Compound	Space group	Case	Functional	Remark	Result
EuOI	P4/nmm	dilute Nb solute	r²SCAN+rVV10	it replaces Eu; with a chemical potential of -5.3 eV for the replaced atom	dissolution energy from the elemental solute -6.10 eV
tetragonal CoGa$_{3}$	P4$_{2}$/mnm, tetragonal	Cu at infinite dilution	r2SCAN	it replaces Ga; with a chemical potential of -0.14 eV for the replaced atom	dissolution energy from the elemental solute 0.00 eV
Heusler ScPd$_{2}$Ga	-	Ba at infinite dilution	r2SCAN	it replaces Sc; with a chemical potential of -1.38 eV for the replaced atom	dissolution energy from the elemental solute 1.81 eV
tetragonal In$_{4}$As$_{3}$Se	I-42m, tetragonal	Mn at infinite dilution	r²SCAN+rVV10	it replaces In; with a chemical potential of -0.58 eV for the replaced atom	dissolution energy from the elemental solute -1.36 eV
tetragonal Sr$_{2}$RhO$_{4}$	I4/mmm, tetragonal	Al at infinite dilution	r2SCAN	it replaces Rh; with a chemical potential of -1.28 eV for the replaced atom	dissolution energy from the elemental solute -7.33 eV
rock-salt NbC	Fm-3m, cubic	dilute vanadium atom occupying a niobium lattice site	r2SCAN	with a chemical potential of -1.29 eV for the replaced atom	dissolution energy from the elemental solute -0.75 eV
TaGe2	P6222	dilute Zn solute	r2SCAN	it replaces Ge; with a chemical potential of 0.0 eV for the replaced atom	dissolution energy from the elemental solute -0.08 eV
D019 Mn$_{3}$Ga	P6$_{3}$/mmc, hexagonal	S at infinite dilution	r2SCAN	it replaces Mn; with a chemical potential of -0.08 eV for the replaced atom	dissolution energy from the elemental solute -0.23 eV
cubic ordered W$_{0.875}$Mo$_{0.125}$	Im-3m, cubic	Cu at infinite dilution	r2SCAN	it replaces W; with a chemical potential of 0.0 eV for the replaced atom	dissolution energy from the elemental solute 1.46 eV
orthorhombic Cr$_{2}$B	-	Cu at infinite dilution	r2SCAN	it replaces Cr; with a chemical potential of 0.0 eV for the replaced atom	dissolution energy from the elemental solute 1.20 eV
rhombohedral ScRh$_{3}$Si$_{7}$	R-3c, rhombohedral	P at infinite dilution	r2SCAN	it replaces Si; with a chemical potential of 0.0 eV for the replaced atom	dissolution energy from the elemental solute 0.70 eV
epsilon-W$_{2}$C	-	dilute strontium atom occupying a tungsten lattice site	r2SCAN	with a chemical potential of 0.0 eV for the replaced atom	dissolution energy from the elemental solute 3.54 eV
alpha-Zr	P6$_{3}$/mmc, hexagonal	Ir at infinite dilution	r2SCAN	it replaces Zr	dissolution energy from the elemental solute -0.48 eV; solution enthalpy at the solid solubility limit 1.82 eV; volume change ΔV -15.7 Å³ per solute atom; strongest solute–vacancy binding energy among neighboring sites 0.46 eV
tetragonal Sr$_{2}$IrO$_{4}$	I4$_{1}$/acd, tetragonal	Si at infinite dilution	r2SCAN	it replaces Ir; with a chemical potential of -0.06 eV for the replaced atom	dissolution energy from the elemental solute -5.79 eV
L10 MnGa	-	Sn at infinite dilution	r2SCAN	it replaces Ga; with a chemical potential of -0.36 eV for the replaced atom	dissolution energy from the elemental solute 0.48 eV
tetragonal Ru$_{4}$Al$_{3}$B$_{2}$	P4/mmm, tetragonal	Fe at infinite dilution	r2SCAN	it replaces Al; with a chemical potential of -1.45 eV for the replaced atom	dissolution energy from the elemental solute -0.12 eV
Ti8ON7	Fm-3m	dilute Cu solute	r2SCAN	it replaces Ti; with a chemical potential of -1.0 eV for the replaced atom	dissolution energy from the elemental solute 3.16 eV
bcc Ta	-	Sn at infinite dilution	r2SCAN	it replaces Ta	dissolution energy from the elemental solute -0.32 eV; solution enthalpy at the solid solubility limit 0.55 eV; volume change ΔV 2.8 Å³ per solute atom; strongest solute–vacancy binding energy among neighboring sites 0.35 eV
dhcp La	-	Sr at infinite dilution	r2SCAN	it replaces La	dissolution energy from the elemental solute 0.46 eV; solution enthalpy at the solid solubility limit 0.46 eV; volume change ΔV 13.6 Å³ per solute atom
hexagonal Ta$_{3}$GaC$_{2}$	P6$_{3}$/mmc, hexagonal	Nb at infinite dilution	r2SCAN	it replaces Ta; with a chemical potential of -0.95 eV for the replaced atom	dissolution energy from the elemental solute -1.06 eV
Cu3Au-type Mn$_{3}$Ge	-	Mo at infinite dilution	r2SCAN	it replaces Mn; with a chemical potential of -0.05 eV for the replaced atom	dissolution energy from the elemental solute 0.37 eV
orthorhombic Sr$_{2}$Cu$_{2}$O$_{5}$	Pbam, orthorhombic	Si at infinite dilution	r2SCAN	it replaces Cu; with a chemical potential of -0.94 eV for the replaced atom	dissolution energy from the elemental solute -8.16 eV
cubic MgAg$_{2}$In	Fm-3m, cubic	Hf at infinite dilution	r2SCAN	it replaces Mg; with a chemical potential of -0.46 eV for the replaced atom	dissolution energy from the elemental solute 0.19 eV
cubic Hf$_{3}$Zn$_{3}$N	Fd-3m, cubic	Cu at infinite dilution	r2SCAN	it replaces Zn; with a chemical potential of -0.34 eV for the replaced atom	dissolution energy from the elemental solute -0.21 eV